We ran r2SCAN on Ag₂Al₂S₂TeSe (space group P1) and found that its transverse sound velocity vt of the polycrystalline aggregate is 2.018 km/s and its Debye temperature from elastic wave velocities is 233.9 K.

We ran r2SCAN on CuAgB₂S₄ (space group I4̄) and found that its transverse sound velocity vt of the polycrystalline aggregate is 3.181 km/s and its Debye temperature from elastic wave velocities is 428.9 K.

We ran PET-OMat-S (machine-learned potential) on CoRuCu₁₀ (space group Cm) and found that its transverse sound velocity vt of the polycrystalline aggregate is 2.439 km/s and its Debye temperature from elastic wave velocities is 356.4 K.

When Fe4Co5Al3 (space group Imm2) is calculated with PET-OMat-S (machine-learned potential), the transverse sound velocity vt of the polycrystalline aggregate is 3.767 km/s and the Debye temperature from elastic wave velocities is 553.8 K.

When Sr2CaYMg8Pt4 (space group Cm) is calculated with PET-OMat-S (machine-learned potential), the transverse sound velocity vt of the polycrystalline aggregate is 1.988 km/s and the Debye temperature from elastic wave velocities is 230.2 K.

We ran PET-MAD-S 1.6 (machine-learned potential) on Nb10MoW (space group C2/m) and found that its transverse sound velocity vt of the polycrystalline aggregate is 1.569 km/s and its Debye temperature from elastic wave velocities is 203.0 K.

When V₂WSiGe₅ (space group P1) is calculated with MACE-MPA-0 (machine-learned potential), the transverse sound velocity vt of the polycrystalline aggregate is 3.708 km/s and the Debye temperature from elastic wave velocities is 501.1 K.

We ran SevenNet-l3i5 (machine-learned potential) on Ba₄ZnAg₃Pb₄ (space group Imm2) and found that its transverse sound velocity vt of the polycrystalline aggregate is 1.346 km/s and its Debye temperature from elastic wave velocities is 137.8 K.

When ZnHg₂Se₂Te (space group P1) is calculated with Stillinger-Weber (force field), the transverse sound velocity vt of the polycrystalline aggregate is 1.689 km/s and the Debye temperature from elastic wave velocities is 185.6 K.

When Al₅AsTe₄ (space group Immm) is calculated with r2SCAN, the transverse sound velocity vt of the polycrystalline aggregate is 2.564 km/s and the Debye temperature from elastic wave velocities is 296.5 K.

We ran r2SCAN on TaRhCu₃Ni (space group R3m) and found that its transverse sound velocity vt of the polycrystalline aggregate is 2.841 km/s and its Debye temperature from elastic wave velocities is 409.0 K.

When Mg₄HfZr₃Cu₃AgIn₄ (space group R3m) is calculated with PET-OMAD-S (machine-learned potential), the transverse sound velocity vt of the polycrystalline aggregate is 1.940 km/s and the Debye temperature from elastic wave velocities is 244.2 K.

When CrPd4 (space group I4/m) is calculated with r2SCAN (remark: not the ground state), the transverse sound velocity vt of the polycrystalline aggregate is 2.065 km/s and the Debye temperature from elastic wave velocities is 282.3 K.

We ran PET-MAD-S 1.6 (machine-learned potential) on RuPd₃SiGe₃ (space group Pm) and found that its transverse sound velocity vt of the polycrystalline aggregate is 2.186 km/s and its Debye temperature from elastic wave velocities is 293.8 K.

We ran PBEsol on YCuSTe (space group P21/c) and found that its transverse sound velocity vt of the polycrystalline aggregate is 2.366 km/s and its Debye temperature from elastic wave velocities is 286.1 K.

When Ga₈P₂As₄BiSb (space group I4̄2m) is calculated with PET-MAD-S 1.6 (machine-learned potential), the transverse sound velocity vt of the polycrystalline aggregate is 2.714 km/s and the Debye temperature from elastic wave velocities is 310.9 K.

When Ta₃NbW₅ (space group Imm2) is calculated with PET-OMat-S (machine-learned potential), the transverse sound velocity vt of the polycrystalline aggregate is 2.169 km/s and the Debye temperature from elastic wave velocities is 282.4 K.

We ran PET-OMAD-S (machine-learned potential) on Cu3SbTe2Se2 (space group C2) and found that its transverse sound velocity vt of the polycrystalline aggregate is 1.669 km/s and its Debye temperature from elastic wave velocities is 192.6 K.

We ran MACE-MPA-0 (machine-learned potential) on YLu₂AlLa₁₂O₄ (space group Pmm2) and found that its transverse sound velocity vt of the polycrystalline aggregate is 2.162 km/s and its Debye temperature from elastic wave velocities is 238.2 K.

When Mg₂Al₃GaO₈ (space group R3̄m) is calculated with SG4, the transverse sound velocity vt of the polycrystalline aggregate is 4.825 km/s and the Debye temperature from elastic wave velocities is 750.9 K.

When Sc₆BiSb₂Se₃ (space group C2/m) is calculated with PET-MAD-S 1.6 (machine-learned potential), the transverse sound velocity vt of the polycrystalline aggregate is 2.698 km/s and the Debye temperature from elastic wave velocities is 312.9 K.

We ran SevenNet-0 (machine-learned potential) on CoNi₃Cu₆ (space group C2) and found that its transverse sound velocity vt of the polycrystalline aggregate is 2.234 km/s and its Debye temperature from elastic wave velocities is 333.4 K.

When Be4SbAsN6 (space group Cm) is calculated with r2SCAN, the transverse sound velocity vt of the polycrystalline aggregate is 5.382 km/s and the Debye temperature from elastic wave velocities is 845.1 K.

When Fe₃Co₃NiPt (space group C2/m) is calculated with EAM (force field), the transverse sound velocity vt of the polycrystalline aggregate is 2.110 km/s and the Debye temperature from elastic wave velocities is 313.9 K.

When Cu₂₁SiGe₂ (space group Immm) is calculated with PET-MAD-S 1.6 (machine-learned potential), the transverse sound velocity vt of the polycrystalline aggregate is 2.389 km/s and the Debye temperature from elastic wave velocities is 350.2 K.

When Cs₂Rb₄Au₆SbAs₃ (space group Pm) is calculated with PET-MAD-S 1.6 (machine-learned potential), the transverse sound velocity vt of the polycrystalline aggregate is 1.057 km/s and the Debye temperature from elastic wave velocities is 111.1 K.

When SrCaPd₂Ag₂ (space group Imm2) is calculated with PBEsol, the transverse sound velocity vt of the polycrystalline aggregate is 2.095 km/s and the Debye temperature from elastic wave velocities is 256.1 K.

We ran Stillinger-Weber (force field) on ZnCd₅S₂SeTe₃ (space group Cm) and found that its transverse sound velocity vt of the polycrystalline aggregate is 2.185 km/s and its Debye temperature from elastic wave velocities is 236.8 K.

We ran PBEsol on VMo3 (space group Immm) and found that its transverse sound velocity vt of the polycrystalline aggregate is 3.451 km/s and its Debye temperature from elastic wave velocities is 469.1 K.

When Fr₄NaAg₃S₄ (space group C2/m) is calculated with PBEsol, the transverse sound velocity vt of the polycrystalline aggregate is 1.036 km/s and the Debye temperature from elastic wave velocities is 106.7 K.

We ran MACE-MPA-0 (machine-learned potential) on KIrTeSe (space group C2/m) and found that its transverse sound velocity vt of the polycrystalline aggregate is 1.806 km/s and its Debye temperature from elastic wave velocities is 202.6 K.

We ran MACE-MPA-0 (machine-learned potential) on Li₄Tl₂ICl₅ (space group I4̄2m) and found that its transverse sound velocity vt of the polycrystalline aggregate is 1.172 km/s and its Debye temperature from elastic wave velocities is 131.6 K.